Simulation summary

conversion of surface-bound Me-amd and HCOOH into surface-bound HMe-amd and HCOO on ruthenium (0001), HMe-amd: N,N'-dimethylacetamidine, Me-amd: N,N'-dimethylacetamidinate
functional: r2SCAN+rVV10//rev-vdW-DF2
remark: the same calculation in rev-vdW-DF2 missed its lab check
ETS − EIS, with the reactants adsorbed separately as the initial state: 0.08 eV